We ran PBE+D3(BJ) on a two-dimensional structure of monoclinic ordered MoS0.5Se1.5 (Cm, no. 8) (1-layer) (remark: doubtful) and found that its CBM depth below vacuum is 3.68 eV.